First-principles data

Q: What does AM05 give for ZnLaPO (101) (P4/nmm) (10.9 Å thick layer)?
A: The VBM depth below vacuum is 2.67 eV.

Task: estimate the PBEsol result for substitutional bismuth on the manganese site (Bi_Mn) in MnSr2Te2F2 (P-4m2) (substituted fraction x = 1/4).
Answer: substitutional energy 1.38 eV

Q: What does PBEsol give for a (11-20) slab of KLi2LuSb2 (potassium lithium lutetium antimonide) (P-3m1) (6.9 Å thick layer)?
A: The VBM depth below vacuum is 3.63 eV.

Q: What does HSE06 give for Ga substituting for Si in Sc7Si2Te2 (Imm2) (1 in 6)?
A: The substitutional energy is 0.47 eV.

Task: estimate the r2SCAN result for Hf3SiC (110) (Cmcm) (6.5 Å thick layer).
Answer: surface energy 2.53 J m⁻²

Q: What does PBEsol give for intermetallic AgAu3Sn (001) (C2/c) (9.7 Å thick layer)?
A: The average nearest-neighbour interatomic distance is 2.858 Å, the separation of the film's two opposite outermost atomic planes is 7.409 Å and the separation of the closest pair of atoms is 2.836 Å.

Q: What does HSE06 give for the (101) surface of Ba2LaRh (P4/nmm) (12.0 Å film) (remark: doubtful: it includes the strain energy of another functional's geometry)?
A: The surface energy is 0.52 J m⁻².

Task: estimate the HSE06 result for neutral antisite tin on the scandium sublattice (Sn_Sc) in intermetallic Sc3Cu4Sn2 (P31m) (27-atom supercell, referenced to the pure elements) (remark: doubtful: it includes the strain energy of another functional's geometry).
Answer: E_form 2.09 eV

Task: estimate the r²SCAN+rVV10 result for the (100) surface of FeIr2Rh (I4/mmm) (7.6 Å film).
Answer: average DOS within approximately ±0.2 eV of the Fermi level 0.948 states/eV per atom, spin polarisation in the vicinity of the Fermi level -9.89 % and maximum atom-resolved spin moment 3.370 μ_B

Task: estimate the MACE-MPA-0 (machine-learned potential) result for Br substituting for S (site 1 of 2) in a sheet of ZrTiSnS6 (1 in 24).
Answer: substitutional energy -1.22 eV

Q: What does SevenNet-0 (machine-learned potential) give for MgCdSn2O6 (magnesium cadmium tin oxide) (R3)?
A: The S-wave velocity of the polycrystalline material is 2.855 km s⁻¹ and the θ_D from the mean sound velocity is 409.6 K.

Task: estimate the PET-OMat-S (machine-learned potential) result for substitutional antimony on the sulfur site (Sb_S) (site 2 of 3) in a sheet of ordered SnS1.5Te0.5 (substituted fraction x = 1/18).
Answer: substitutional energy 1.07 eV

Task: estimate the HSE06 result for Ga2InAs2Sb (010) (Cm) (6.3 Å thick layer).
Answer: surface energy 0.58 J m⁻²

Q: What does r2SCAN give for intermetallic TiRh8 (I4/mmm)?
A: The average DOS within approximately ±0.4 eV of the Fermi level is 1.186 states/eV per atom.

Task: estimate the HSE06+D3 result for a sheet of Hf2ZrS4Te2 (C2/m) (2 layers).
Answer: cleavage energy E_cl 0.24 J m⁻²

Task: estimate the LDA result for substitutional yttrium on the indium site (Y_In) (site 2 of 2) in bixbyite In2O3 (substituted fraction x = 1/16) (remark: doubtful: it includes the strain energy of another functional's geometry).
Answer: substitutional energy -4.73 eV

Task: estimate the HSE06 result for the (110) surface of LaPtGeSi (P21/m) (9.0 Å film).
Answer: vacuum work function 3.62 eV

Task: estimate the r2SCAN result for Cr2TiHf2N5 (chromium titanium hafnium nitride) (Imm2).
Answer: volume per atom 10.2 Å³ per atom

Q: What does WC give for B2 CuGd?
A: The net magnetization is 3.59 μB/atom.

Q: What does HISS give for SmSF (100) (P4/nmm) (3.9 Å thick layer)?
A: The net magnetization is 1.67 μB/atom.

Task: estimate the LDA result for a sheet of InSbGeTe4 (R3m) (1 layer) (remark: doubtful).
Answer: E_vac − E_CBM 5.05 eV

Task: estimate the r2SCAN result for KRbBrI (110) (P4/mmm) (10.4 Å thick layer).
Answer: E_vac − E_CBM 1.24 eV

Task: estimate the r2SCAN result for RuSbAs (010) (P2_1/c) (12.8 Å thick layer).
Answer: average nearest-neighbour interatomic distance 2.494 Å, separation of the film's two opposite outermost atomic planes 11.64 Å and separation of the closest pair of atoms 2.349 Å

Q: What does HSE06 give for substitutional tellurium on the silicon site (Te_Si) in Mg2SiO4 (Cmc2_1) (substituted fraction x = 1/10)?
A: The a-axis lattice constant is 2.824 Å, the unit-cell edge length b is 9.489 Å, the c-axis lattice parameter is 9.396 Å, the doped-site bond distance d_avg, averaged over the 6 nearest neighbours is 2.125 Å and the relative variation of the volume per atom is 4.041 %.

Task: estimate the PBEsol result for Y2CuAgSe4 (yttrium copper silver selenide) (Pm).
Answer: hole eff. mass (directional harmonic avg.) 0.344 m₀, Voigt–Reuss–Hill shear modulus 23.64 GPa, Young's modulus (Voigt–Reuss–Hill average) 62.25 GPa, highest Γ-point phonon frequency of the simulation cell 213.4 cm-1, alloy formation enthalpy from the P2/m parent compounds YCuSe2 and YAgSe2 9.834 meV atom⁻¹ and Hill-averaged Poisson ratio 0.317

Task: estimate the r2SCAN result for intermetallic MgLa2Pt2Al3 (010) (Cm) (8.7 Å thick layer).
Answer: vacuum work function 3.77 eV

Task: estimate the HSE06 result for RbCsSb2S4 (100) (C2) (19.7 Å thick layer).
Answer: E_vac − E_CBM 2.42 eV

Q: What does HSE06 give for a neutral missing manganese atom (v_Mn) in MgMnSi (magnesium manganese silicide) (P4/nmm) (24-atom supercell, referenced to the pure elements) (remark: doubtful: it includes the strain energy of another functional's geometry)?
A: The E_form is 1.33 eV.

Q: What does rVV10 give for a sheet of ordered Hf0.75Ti0.25S2 (R-3m) (3-layer-thick film)?
A: The calculated lowest direct bandgap is 0.653 eV.

Task: estimate the PBEsol result for Ag2CaSiSe4 (I222).
Answer: volume per atom 23.4 Å³ per atom

Q: What does HSE06 give for Hf2Ta3Nb3C8 (hafnium tantalum niobium carbide) (C2/m)?
A: The average DOS within approximately ±0.4 eV of the Fermi level is 0.268 states/eV per atom.

Task: estimate the r2SCAN result for SnSO (P2_13).
Answer: strong-absorption onset (α = 10 μm⁻¹) 2.176 eV, reflectance at 589 nm 27.27 %, n(589 nm) 3.118, n(193 nm) 2.731 and k (193 nm) 2.047